When Al5 Mo1 [Amm2] is calculated with EAM (force field), the Voigt–Reuss–Hill shear modulus is 23.10 GPa, the Hill Young's modulus E_H is 62.96 GPa, the ν_H is 0.363, the longitudinal wave speed c_L in a polycrystal is 5.361 km/s, the transverse wave speed c_T in a polycrystalline solid is 2.487 km/s and the Debye temperature derived from elastic moduli is 323.6 K.

We ran HSE06 on As1 Ni5 Si1 [P4/mmm] (-0.5% uniaxial strain along [001]) and found that its density of states N(E) averaged over approximately E_F ± 0.2 eV is 0.397 states/eV per atom, its strain energy per atom is 0.092 meV atom⁻¹ and its uniaxial normal stress (compression negative) is -0.548 GPa.